Calculated properties

Crystal	System	Theory	Remark	E_B of occupied level 10 (numbered from the HOMO, degenerate levels grouped) [eV]	E_B of occupied level 11 (numbered from the HOMO, degenerate levels grouped) [eV]	E_B of occupied level 12 (numbered from the HOMO, degenerate levels grouped) [eV]
gaseous P(NMe2)	name: (dimethylamido)phosphorus	G0W0@ωB97X-D3(BJ)//ωB97X-D3(BJ)	not checked against measurements	22.0	23.6	28.7